First-principles data

DFT-LDA predicts that a neutral Sn vacancy (site 3 of 3) in Ba2RhIr3Sn4 (space group P-4m2) (30-atom cell, from the pure elements) (remark: doubtful: it includes the strain energy of another functional's geometry) has an E_f of 3.79 eV.
hybrid DFT (HSE06) gives Sr2CaAu2 (space group #127) a density of states within about 0.4 eV of the Fermi energy of 0.492 states/eV per atom.